wolframite-type TaScO₄, ion: Cr3+, site: Sc
functional: NEVPT2
E(⁴T_2) of Cr³⁺: 1.78 eV
Cr(III) ⁴T1(F) vertical excitation energy: 2.79 eV

ScRbO₂ (#194)
functional: NEVPT2
E(⁴T_2) of Cr³⁺: 1.83 eV
Cr(III) ⁴T1(F) vertical excitation energy: 2.80 eV

Sc2Mo3O12 (Pbcn)
functional: NEVPT2
E(⁴T_2) of Cr³⁺: 1.91 eV
Cr(III) ⁴T1(F) vertical excitation energy: 2.90 eV

Sr2Al6O11 (Pnnm)
functional: NEVPT2
E(⁴T_2) of Cr³⁺: 2.24 eV
Cr(III) ⁴T1(F) vertical excitation energy: 3.32 eV

Sc₂CaO₄ (#62)
functional: NEVPT2
E(⁴T_2) of Cr³⁺: 2.02 eV
Cr(III) ⁴T1(F) vertical excitation energy: 3.03 eV

Cs3ScV2O8 (P-3m1)
functional: NEVPT2
E(⁴T_2) of Cr³⁺: 1.66 eV
Cr(III) ⁴T1(F) vertical excitation energy: 2.59 eV

ScGeSbO₆ (#150)
functional: NEVPT2
E(⁴T_2) of Cr³⁺: 1.98 eV
Cr(III) ⁴T1(F) vertical excitation energy: 2.98 eV

GaScRa₂O₅ (#63)
functional: NEVPT2
E(⁴T_2) of Cr³⁺: 1.64 eV
Cr(III) ⁴T1(F) vertical excitation energy: 2.64 eV

In₂BP₃O₁₂ (#176)
functional: NEVPT2
E(⁴T_2) of Cr³⁺: 1.79 eV
Cr(III) ⁴T1(F) vertical excitation energy: 2.75 eV

AgAlGe2O6 (C2/c)
functional: NEVPT2
E(⁴T_2) of Cr³⁺: 1.89 eV
Cr(III) ⁴T1(F) vertical excitation energy: 2.87 eV

Al₂Ba₃SiO₈ (#156)
functional: NEVPT2
E(⁴T_2) of Cr³⁺: 1.94 eV
Cr(III) ⁴T1(F) vertical excitation energy: 2.94 eV

Re₂V₂Al₂O₁₅ (#155)
functional: NEVPT2
E(⁴T_2) of Cr³⁺: 1.94 eV
Cr(III) ⁴T1(F) vertical excitation energy: 2.92 eV